rhombohedral PbSi4C5 [R3m], neutral point defect V_C (site 2 of 5), 30-atom host supercell
functional: DFT-PBE
average outward displacement of the defect's nearest neighbors: 0.017 angstrom
largest atomic shift in the host crystal: 0.263 angstrom

orthorhombic Al5GaP6 [C222], neutral point defect Al_P (next to 3 Al and 1 Ga), 24-atom host supercell
functional: DFT-PBE
average outward displacement of the defect's nearest neighbors: 0.151 angstrom
largest atomic shift in the host crystal: 0.192 angstrom